wurtzite AlN [P63mc], C on N's site next to Sc on Al's site, charge 0, spin 1/2, about C3v symmetry, nucleus: Al with 4 N at 1.90 to 1.91 Å, 2.84 Å from the atom with the most spin | r2SCAN on HSE06 geometries (remark: the isotropic part lacks core polarization) | isotropic ²⁷Al hyperfine coupling a: 1.17 MHz | axial ²⁷Al hyperfine coupling b (A∥ = a + 2b): 0.29 MHz
θ-alumina, V$_{\mathrm{Al}}$–Hf$_{\mathrm{Al}}$ center, charge -1, spin 1/2, on the Al site with 4 O at a mean 1.77 Å and the Al site with 6 O at a mean 1.93 Å, about Cs symmetry, nucleus: Al with 4 O at 1.75 to 1.80 Å, 3.13 Å from the atom with the most spin, mean of 2 alike | PBEsol on HSE06 geometries (remark: the isotropic part lacks core polarization) | isotropic ²⁷Al hyperfine coupling a: -1.49 MHz | axial ²⁷Al hyperfine coupling b (A∥ = a + 2b): 0.50 MHz